First-principles data

Formula, Space group, Case, Method, Remark, Surface energy [J/m2]
cubic BAs, F-43m, (110) surface, r²SCAN, -, 1.60
alpha-germanium(IV) nitride, -, (11-20) face, r²SCAN, may be polar, 2.07